According to DFT-HSE06, amorphous indium zinc oxide (2:1 In:Zn) with one O replaced by F (at an O site originally bonded to In at 2.11 Å, In at 2.14 Å, In at 2.16 Å, Zn at 2.39 Å) (remark: a learned potential made the glass; not checked against measurements; one site in one model) has a Fermi level, counted upwards from the conduction band minimum, at which the ion takes two electrons and parts into a neutral O vacancy and a distant ion (charge +1) of 1.37 eV.